First-principles data

formula, symmetry, case, theory, Ca vacancy migration barrier along the lowest-energy path (machine-learning potential) [eV]
Ca7Sc2O10, P-1, "ion: Ca, by: vacancy, directions: 1", a learned potential (on structures that it relaxed and DFT didn't), 1.13